First-principles data

Co3 Ni1 Si4 (space group No. 146); r²SCAN; density of states within about 0.2 eV of the Fermi level 0.371 states/eV per atom
Bi1 La1 O6 Ti2 (space group No. 155); WC; density of states within about 0.2 eV of the Fermi level 0.407 states/eV per atom
Ge6 Ta2 W1 (space group No. 21), -4.5% axial strain in the [100] direction; rSCAN; density of states within about 0.2 eV of the Fermi level 0.283 states/eV per atom
Mo3Co2Ni (space group Cmmm); GGA-PBEsol; density of states within about 0.2 eV of the Fermi level 0.778 states/eV per atom
B2 TaRu; GGA-PBE; density of states within about 0.2 eV of the Fermi level 1.548 states/eV per atom; mean Fermi velocity 3.026 10⁵ m/s
Se1 Te1 Ti1 (space group No. 187); LDA; density of states within about 0.2 eV of the Fermi level 0.623 states/eV per atom
ordered Hf0.5Zr0.5NbSi2 (space group No. 25); r²SCAN; density of states within about 0.2 eV of the Fermi level 0.399 states/eV per atom
Ir1 Ru2 Ti1 (space group No. 123); WC; density of states within about 0.2 eV of the Fermi level 1.109 states/eV per atom; mean Fermi velocity 3.446 10⁵ m/s
ordered W0.5Mo0.5 (space group No. 65), -3% (001) biaxial strain; GGA-PBE; density of states within about 0.2 eV of the Fermi level 0.545 states/eV per atom; mean Fermi velocity 7.820 10⁵ m/s; energy relative to the unstrained cell 47.91 meV/atom; mean in-plane stress, positive in tension -17.34 GPa
YSc2B2N5 (space group Immm); rev-vdW-DF2; density of states within about 0.2 eV of the Fermi level 0.170 states/eV per atom
Co2 Ge2 Y1 (space group No. 139); GGA-PBE; density of states within about 0.2 eV of the Fermi level 0.655 states/eV per atom
Ga2 In2 N1 Sb3 (space group No. 160); GGA-PBEsol; density of states within about 0.2 eV of the Fermi level 0.166 states/eV per atom